Calculated properties

a-SiO2 slab with 4.1 surface OH per nm², tetrakis(dimethylamido)molybdenum adsorbed on a full inhibitor layer of bis(dimethylamino)dimethylsilane (bound by SiMe2(NMe2)2 + H* → SiC4H12N* + C2H7N; 2.1 per nm²), simulation cell cross-section 1.45 nm² | transition-state theory on optB88-vdW//r2SCAN+rVV10 (remark: not checked against measurements; one patch of a glass that a learned potential made; the slab has a lower form; with estimated vibrations) | lg(k_des/s⁻¹), molecular desorption, T = 150 °C 9.3 | lg(k_des/s⁻¹), molecular desorption, T = 250 °C 11.1 | lg(k_des/s⁻¹), molecular desorption, T = 350 °C 12.3